Crystal & Symmetry & System & Theory & Remark & Midgap formation energy [eV] \\
\hline
YMgInS4 (yttrium magnesium indium sulfide) & Imma & In vacancy defect, in the growth that favours it most & r2SCAN with HSE06 band edges & - & 1.88 \\
S3 Sb2 & C2/m & Al dopant on a Sb site, site 4i at 0.25 0 0.68, in the growth that favours it most & r2SCAN+rVV10 with HSE06 band edges & further charges may be stable & 0.86 \\
Ca3TeO6 & P21/c & Te on Ca's site, site 2a at 0 0 0, in the growth that favours it most & r2SCAN with HSE06 band edges & further charges may be stable & 2.21 \\
Ca3Ge4 (calcium germanide) & P63/m & As dopant on a Ge site, site 12i at 0.09 0.35 0.1, in the growth that favours it most & r2SCAN with HSE06 band edges & - & 0.56 \\
Cu2MgSnTe4 (copper magnesium tin telluride) & I-4 & Te vacancy defect, in the growth that favours it most & r2SCAN+rVV10 with HSE06 band edges & further charges may be stable & 1.71 \\
skippenite (Bi2TeSe2) & - & F dopant on a Te site, in the growth that favours it most & r2SCAN+rVV10 with HSE06 band edges & - & 0.67 \\
InAl4Sb5 (indium aluminum antimonide) & Imm2 & Sb antisite on the Al site, site 4d at 0 0.2 0.0, in the growth that favours it most & r2SCAN+rVV10 with HSE06 band edges & further charges may be stable & 1.50 \\
SrIn2S4 (strontium indium sulfide) & Fddd & In antisite on the S site, site 32h at 0.02 -0.0 0.66, in the growth that favours it most & r2SCAN+rVV10 with HSE06 band edges & further charges may be stable & 2.05 \\
AgScSe2 (silver scandium selenide) & P-3m1 & Ag antisite on the Sc site, in the growth that favours it most & r2SCAN with HSE06 band edges & further charges may be stable & 0.09 \\
LiAlGe & F-43m & Al on Li's site, in the growth that favours it most & r2SCAN with HSE06 band edges & further charges may be stable & 1.38 \\
rhombohedral LaAlO3 & R-3c & Mg on Al's site, in the growth that favours it most & r2SCAN with HSE06 band edges & further charges may be stable & -0.50 \\
HfS2 (hafnium sulfide) & R-3m & Ta dopant on a Hf site, in the growth that favours it most & r2SCAN+rVV10 with HSE06 band edges & further charges may be stable & 0.11 \\